First-principles data

Calculations on hydrogen interstitial defect in a-In-W-O, In/W = 5/1 (structure 2, 165 atoms per cell) with DFT-HSE06 (remark: a learned potential made the glass; not checked against measurements; the RPA puts such levels lower in energy) yield a transition level below conduction band (+1/-1, between each charge's most stable site, counting only the hydride at -1) of -0.73 eV and a transition level below conduction band (+1/-1, between each charge's most stable site) of -0.36 eV.

Calculations on the F_O defect in a-Ga-Zn-O (Ga/Zn = 1/5) (site-averaged value) with DFT-HSE06 (remark: a learned potential made the glass; not checked against measurements; some of its traps are shallow in r2SCAN, and may ionise in a larger cell) yield a transition level below conduction band (+1/-1) of -0.41 eV.

With DFT-r2SCAN, we obtain for chlorine incorporated in place of oxygen in an amorphous oxide of In, Ga and Zn in the atomic ratio 1:1:4 (on a host O site, original nearest neighbours Zn (1.91 Å), Zn (1.92 Å) and In (2.08 Å)) (remark: a learned potential made the glass; not checked against measurements; one site in one model; one of its charges may have a lower form; includes a lasting rearrangement of the glass) a transition level below conduction band (+1/-1) of -0.94 eV.

Calculations on W on Al's site in α-AlF3 [R-3c] with DD-RSH-CAM (remark: spin-orbit coupling matters here, and is left out; less sure for a partly filled d or f shell; a charge may not be stable; an unsure finite-size correction; the host's gap may be too wide) yield a transition level below conduction band (-4/-5) of 0.07 eV.

With DD-PBE0, we obtain for interstitial H in amorphous In-Ge oxide (In:Ge = 5:1) (155-atom sample no. 1) (remark: a learned potential made the glass; not checked against measurements) a transition level below conduction band (+1/-1, between each charge's most stable site, counting only the hydride at -1) of -0.84 eV and a transition level below conduction band (+1/-1, between each charge's most stable site) of -0.42 eV.

With DFT-r2SCAN, we obtain for oxygen interstitial defect in a-In-Ga-O, In/Ga = 2/1 (site where the defect resides as a peroxide in charge state 0, first O coordinated by In (2.18, 2.23, 2.26 Å), second O by In (2.17, 2.43, 2.56 Å)) (remark: a learned potential made the glass; not checked against measurements, and a related check on crystals missed; the RPA puts such levels lower in energy; one site in one model) a transition level below conduction band (0/-2) of 0.81 eV.

Calculations on O-vacancy defect in a-In-Mg-Zn-O of metal composition In:Mg:Zn = 3:1:2 (atomic) (site-averaged value) with HISS (remark: a learned potential made the glass; not checked against measurements; leaves out sites that trap nothing, so probably too deep for the whole film; some of its traps are shallow in r2SCAN, and may ionise in a larger cell) yield a transition level below conduction band (+2/0) of -0.12 eV, a transition level below conduction band (+2/0, after any downhill hop at each charge) of -0.27 eV and a transition level below conduction band (+2/0, with both charges kept at one site) of 0.07 eV.

With DFT-r2SCAN, we obtain for oxygen interstitial (O_i) in a-InGaZnO$_4$ quenched at a rate of 3 K/ps (at a site where it rests at charge 0 as a peroxide ion, with O bonded to Ga at 2.01 Å, In at 2.19 Å, In at 2.30 Å, and O bonded to Zn at 1.96 Å, In at 2.42 Å) (remark: a learned potential made the glass; not checked against measurements, and a related check on crystals missed; a single hole may be bound too weakly; one site in one model) a transition level below conduction band (0/-1) of 0.77 eV, a transition level below conduction band (-1/-2) of 0.81 eV, a transition level above valence band (0/-1) of 0.78 eV and a transition level above valence band (-1/-2) of 0.74 eV.

Calculations on Cl on O's site in amorphous In-Ga-Zn oxide (In:Ga:Zn = 1:4:1) (mean over sites) with HSE06 (relaxed in HSE06) (remark: a learned potential made the glass; not checked against measurements; some of its traps are shallow in r2SCAN, and may ionise in a larger cell) yield a transition level below conduction band (+1/-1) of -0.44 eV.

Calculations on F on O's site in amorphous In-Ga-Zn oxide (In:Ga:Zn = 1:3:6) (at an O site originally bonded to Ga at 1.83 Å, Zn at 1.94 Å, Zn at 1.94 Å, Zn at 2.40 Å) with DD-PBE0 (remark: a learned potential made the glass; not checked against measurements; one site in one model; one of its charges may have a lower form) yield a transition level below conduction band (+1/-1) of -0.22 eV.

Calculations on O on N's site beside O on N's site in free-standing monolayer h-BN with rev-vdW-DF2 (remark: the conduction band edge is a weakly bound state; such values missed their lab check) yield a transition level below conduction band (+2/+1) of 4.16 eV, a transition level below conduction band (+1/0) of 2.82 eV and a transition level below conduction band (0/-1) of -0.20 eV.